DFT results

monoclinic LaRhIn (C2/m) was studied in r2SCAN, where its bare intraband plasma frequency ħω_p equals 2.92 eV, its minimum principal-axis bare plasma energy ħω_p,min equals 2.38 eV, its lowest plasmon excitation energy equals 13.10 eV, its αs (opaque sample) equals 47 %, its daylight transmission at 10 nm thickness equals 26 % and its width of the photon-energy range with hyperbolic dispersion equals 0.00 eV.
Within r2SCAN, rhombohedral TlBi(SO4)2 (R-3) is found to have an E_form of -1.45 eV atom⁻¹.
Within r2SCAN, rhombohedral Sr3Ni7B2 (R-3m) is found to have an atomic volume of 14.4 Å3/atom.
Within HSE06, monoclinic lead manganite (P2/c) is found to have a max abs(m) in Mn atomic spheres of 2.83 μB.
tetragonal KIF (I4/mmm) was studied in HSE06, where its calculated Eg^dir equals 2.27 eV, its bandgap calculated with spin–orbit coupling (SOC) equals 1.93 eV and its calculated direct band gap with SOC equals 1.93 eV.
Within r2SCAN, hexagonal Ag3Au3Zn10 (P-62m) is found to have a plasma frequency of 5.41 eV, an rms electron group velocity at EF of 9.65 ×10⁵ m/s, a λ × ρ0 of 17.1 ×10⁻¹⁶ Ω m², a minimum plasma frequency of 5.03 eV, a largest principal value of ωp of 6.10 eV and a resistivity × MFP along the best axis of 13.6 ×10⁻¹⁶ Ω m².
Within r2SCAN+U+rVV10, trigonal LiTl3Co2Cl8 (P-3m1) is found to have a nearest-neighbour bond length d(Co–Cl) of 2.23 Å, a nearest-neighbour bond length d(Li–Cl) of 2.53 Å and a nearest-neighbour bond length d(Tl–Cl) of 2.96 Å.
Within r2SCAN, Zr3NbIn2 (Cmmm) (remark: metallic, and in good metals electrons carry most of the heat) is found to have a Pugh's ratio B/G of 2.86, a longitudinal sound velocity of 4.58 km s⁻¹, a speed of sound (transverse waves) of 2.24 km s⁻¹, a Debye-averaged speed of sound of 2.51 km s⁻¹, a ΘD of 269 K and a κph,min of 0.65 W/(m K).
Within HSE06, orthorhombic HfSe2Cl12 (Fdd2) is found to have a calculated Eg^dir of 4.13 eV, a bandgap calculated with spin–orbit coupling (SOC) of 4.02 eV and a calculated direct band gap with SOC of 4.06 eV.
Ba3Y2F12 (P4/mbm) was studied in r2SCAN, where its mean Bader atomic volume of barium equals 23.1 Å³, its mean Bader atomic volume of yttrium equals 11.6 Å³ and its mean Bader atomic volume of fluorine equals 14.3 Å³.
orthorhombic TiRuRhIr (Pmmm) was studied in r2SCAN, where its Ti 3d contribution to N(EF) in states per eV per Ti atom equals 0.89, its Ru 4d contribution to N(EF) in states per eV per Ru atom equals 1.21, its Rh 4d contribution to N(EF) in states per eV per Rh atom equals 0.68 and its Ir 5d contribution to N(EF) in states per eV per Ir atom equals 0.72.
triclinic LiClF (P-1) was studied in r2SCAN, where its r2SCAN band gap without spin-orbit coupling equals 3.44 eV.
Within r2SCAN+rVV10, monoclinic Dy4Te3S4 (C2/m) is found to have an E_form of -2.00 eV atom⁻¹.
double perovskite Sr2NdBiO6 was studied in r2SCAN, where its compression modulus equals 122 GPa.
Within r2SCAN+U+rVV10, triclinic C8H16Mn3N6O16 (P-1) is found to have a net magnetization of 0.10 Bohr magnetons per atom.
Within r2SCAN, monoclinic La3Cu4In7 (C2/m) is found to have a n(In 5s) per atom summed over filled states of 1.1, an EF-referenced center of mass of the occupied In 5s partial DOS of -5.59 eV, a n(In 5p) per atom summed over filled states of 2.2 and an EF-referenced center of mass of the occupied In 5p partial DOS of -2.56 eV.
triclinic C10H8Cl2O4 (P-1) was studied in r2SCAN+rVV10, where its effective mass of electrons equals 12.00 m₀.
triclinic PdTcO5 (P1) was studied in r2SCAN+rVV10, where its effective mass of electrons equals 1.80 m₀.
Within r2SCAN+U, monoclinic AgZnNi2F8 (C2/m) is found to have a modulus of elasticity in shear of 30.4 GPa, a Young's modulus E of 83.4 GPa, a transverse contraction ratio of 0.37, a mass density of 5.06 g/cm³, a hydrostatic bulk modulus of 106 GPa and a universal anisotropic index of 2.9.
Within r2SCAN, orthorhombic SrCuSbS3 (Pbam) is found to have a nearest-neighbour bond length d(Cu–S) of 2.29 Å, a nearest-neighbour bond length d(Sb–S) of 2.45 Å and a nearest-neighbour bond length d(Sr–S) of 2.99 Å.
monoclinic NaIrH2Cl8 (C2/m) was studied in r2SCAN+rVV10, where its Na-site Vzz equals -0.64 ×10²¹ V/m², its ηQ(Na) equals 0.00, its unsigned quadrupole coupling constant (QCC) of Na equals 1.61 MHz, its frequency of the uppermost Na NQR line equals 0.803 MHz, its H-site Vzz equals 2.25 ×10²¹ V/m² and its ηQ(H) equals 0.02.
Rb3La3PaSe8 (R-3m) was studied in r2SCAN+rVV10, where its electron effective mass in the ab plane equals 1.9 m₀ and its electron m* (∥ c) equals 1.9 m₀.
Within r2SCAN, monoclinic Sc3Zr2N4 (C2/m) is found to have a width of the photon-energy range with hyperbolic dispersion of 0.00 eV and an average interband ε₂ between 800 and 2500 nm of 25.
Within r2SCAN, EuGa2O4 (Ama2) is found to have a μ_0M_s of 0.80 T and a spin polarization P at the Fermi energy of 92 %.